crystal; space group; functional; result
Hf3TiIn; Cmcm; r²SCAN; "Im ε_inter at ħω = 3 eV 13; Im ε_inter at ħω = 5 eV 8.5"
Ti2Mo2Rh; I4/mmm; r²SCAN; ΔEf -0.50 eV atom⁻¹